Computed values

Ba2AlGeP in P21/m; r²SCAN+rVV10; centroid of the occupied Ge 4p PDOS (E_VBM = 0) -1.27 eV; number of electrons in occupied 3p states per P atom 4.7; centroid of the occupied P 3p PDOS (E_VBM = 0) -1.81 eV
LaCuP2 in P4/nmm; DFT-r2SCAN; V/N 19.0 Å³ per atom